Computed values

* Mo$_3$Si (Pm$\bar{3}$n), solute Be atoms, Δμ$_i$ ≤ 0 and vacancy E$_f$ ≥ 0 as the only bounds on the rich limits, no limits from other compounds: r²SCAN (remark: this method missed its lab check; this route is in doubt) equilibrium activation energy of diffusion by Mo vacancies, from its most stable site (Mo-rich) 5.59 eV, equilibrium activation energy of diffusion by Mo vacancies, from its most stable site (Si-rich) 3.39 eV
* Mo$_3$Al (Pm$\bar{3}$n), solute Sc atoms, Δμ$_i$ ≤ 0 and vacancy E$_f$ ≥ 0 as the only bounds on the rich limits, no limits from other compounds: RPBE on r2SCAN geometries (remark: the same calculation in r2SCAN missed its lab check; this route is in doubt) equilibrium activation energy of diffusion by Mo vacancies, from its most stable site (Mo-rich) 6.02 eV, equilibrium activation energy of diffusion by Mo vacancies, from its most stable site (Al-rich) 5.72 eV
* MoN (Pnma), solute Be atoms, Δμ$_i$ ≤ 0 and vacancy E$_f$ ≥ 0 as the only bounds on the rich limits, no limits from other compounds: r²SCAN (remark: this method missed its lab check; the perfect host can distort, which makes this less sure; this route is in doubt) equilibrium activation energy of diffusion by Mo vacancies, from its most stable site (Mo-rich) 2.94 eV, equilibrium activation energy of diffusion by Mo vacancies, from its most stable site (N-rich) 1.91 eV
* MoC (P$\bar{6}$m2), solute Bi atoms, Δμ$_i$ ≤ 0 and vacancy E$_f$ ≥ 0 as the only bounds on the rich limits, no limits from other compounds: PBEsol on r2SCAN geometries (remark: the same calculation in r2SCAN missed its lab check; this route is in doubt) equilibrium activation energy of diffusion by Mo vacancies, from its most stable site (Mo-rich) 8.66 eV, equilibrium activation energy of diffusion by Mo vacancies, from its most stable site (C-rich) 8.21 eV